Calculated properties

crystal	symmetry	case	functional	result
AsClLi₄	I4₁/amd, No. 141	-	DFT-r2SCAN	volume per atom 18.2 A^3/atom
Br₉Cs₃Sb₂	P3̄m1, No. 164	hydrogen at an interstitial site	the study of a defect (r²SCAN+rVV10, against HSE06's band edges)	ΔE_f of the defect at midgap under optimal growth conditions for its formation 1.81 eV
IrLa₂Si	I4/mmm, No. 139	spin-restricted	r²SCAN+rVV10	density 8.68 g cm⁻³; cohesive energy E_c 5.72 eV/atom; density of states at the Fermi energy 0.59 per eV per atom
ordered LiGa₀.₉₃₇₅Al₀.₀₆₂₅O₂	R3̄m, No. 166	-	DFT-r2SCAN	net magnetic moment μ 0.00 μB per atom